Q: What does r2SCAN shifted to the HSE06 gap give for Ho₅ErN₆ [C2/m, #12] (remark: 4f levels left out)?
A: The calculated onset–gap separation (E_onset − E_gap) is 0.47 eV, the direct absorption edge (α = 10 μm⁻¹) is 1.45 eV, the linear absorption coefficient (direct transitions, 589 nm) is 21 per μm and the ideal solar cell efficiency for a 0.5 μm thick absorber with direct absorption only is 18.8 %.

Task: estimate the r2SCAN+U shifted to the HSE06 gap result for CrSnO₄ [C2/m, #12].
Answer: calculated onset–gap separation (E_onset − E_gap) 0.01 eV, direct absorption edge (α = 10 μm⁻¹) 1.97 eV and ideal solar cell efficiency for a 0.5 μm thick absorber with direct absorption only 24.6 %

Task: estimate the r2SCAN+rVV10 shifted to the HSE06 gap result for RbTcBr₅ [C2/c, #15].
Answer: calculated onset–gap separation (E_onset − E_gap) 0.38 eV, direct absorption edge (α = 10 μm⁻¹) 2.22 eV, linear absorption coefficient (direct transitions, 589 nm) 5.6 per μm and ideal solar cell efficiency for a 0.5 μm thick absorber with direct absorption only 24.2 %

Task: estimate the r2SCAN+U shifted to the HSE06 gap result for CeVSbO6 [P-31c].
Answer: calculated onset–gap separation (E_onset − E_gap) 0.11 eV, direct absorption edge (α = 10 μm⁻¹) 1.74 eV, linear absorption coefficient (direct transitions, 589 nm) 51 per μm and ideal solar cell efficiency for a 0.5 μm thick absorber with direct absorption only 27.9 %